First-principles data

compound & case & method & remark & in-plane infrared intensity I_x + I_y per cell [km/mol] \\
\hline
α-cristobalite SiO₂(101) surface with 4.9 single silanol groups per nm² & band of the O-H stretch of weakly hydrogen-bonded OH bonded to Si (the lower in wavenumber of 2 such; one mode per cell) at the reacting site before the step O-HfBr3* + NH3 → O-HfBr2(NH2)* + HBr (earlier: HfBr4 binds at O-H and loses Br as HBr), cell covering 1.6 square nanometres & GGA-PBEsol & not checked against measurements; rough, from few k-points & 810 \\